compound & system & functional & remark & ¹⁷O quadrupolar coupling constant C_Q [MHz] \\
\hline
InGaZnO$_{4}$ quenched into the amorphous state at 3 K ps⁻¹ & O atom (bonded to 2 In, 1 Ga and 1 Zn; 3.83 Å from the defect) at interstitial H (charge +1; as a hydroxyl; nearest metals In at 2.6 Å, Zn at 2.6 Å, In at 2.6 Å, Ga at 2.7 Å and Zn at 2.9 Å) & HSE06 on r2SCAN geometries & such values missed their lab check; a learned potential made the glass; includes a lasting rearrangement of the glass & -2.52 \\